Computed values

A fluorine-on-selenium substitution in monoclinic RbBSe3 in P21/c (at (0.04, 0.69, 0.86) on a 4e lattice site) was studied in r²SCAN+rVV10 with HSE06 band edges, where its full width at half maximum of the emission band at 300 K for electron capture at charge 0 equals 0.50 eV.
Within r2SCAN, a (1 0 0) slab of orthorhombic Sc5Ge4 in Pnma (terminated by 2 Sc, with Ge beneath) is found to have a surface energy of 1.39 J/m^2.